First-principles data

formula & symmetry & case & theory & result \\
\hline
orthorhombic BaCaMgTe$_3$ & Cmcm & - & PBEsol & theoretical direct gap E$_g$,dir 1.463 eV \\
tetragonal BaNiSn$_3$ & I4mm & - & r2SCAN & ρλ along the c-axis 26.19 10⁻¹⁶ Ω m² \\
rhombohedral Cu$_2$InSnSb$_2$ & R3m & on the lattice of Au2InSnSb2 & HSE06 & theoretical E$_g$ 0.00 eV \\
tetragonal Ti$_5$TaSb$_2$ & P-4m2 & - & LDA & formation enthalpy -0.40 eV per atom \\
TiGeO4 & I-4m2 & - & SG4 & wavenumber of the lowest-lying optical phonon at the Brillouin zone centre (negative if imaginary) 186.3 cm-1; ε$_∞$ (isotropic average) 5.312; long-wavelength refractive index n$_∞$ averaged over polarisation directions 2.305; signed birefringence (n$_ε$ − n$_ω$) 0.018 \\
tetragonal LiCdPTe$_4$ & I-4 & - & WC & theoretical direct gap E$_g$,dir 1.157 eV \\
Sc4PAsBiSb & P2/m & - & HSE06 & average DOS within approximately ±0.4 eV of the Fermi level 0.148 states/eV per atom; Voigt–Reuss–Hill shear modulus 48.25 GPa; Hill Young's modulus E$_H$ 120.9 GPa; highest phonon frequency at q = 0 for the cell used in the calculation 285.6 cm-1; mixing energy relative to Sc$_4$PAsSb$_2$ and Sc$_4$PAsBi$_2$ in the P2/m structure -1.561 meV per atom; Hill-averaged Poisson ratio 0.253 \\
tetragonal Ca$_4$AsTe$_2$Cl & I4/mmm & - & PET-OMAD-S (machine-learned potential) & bulk elastic modulus 37 GPa \\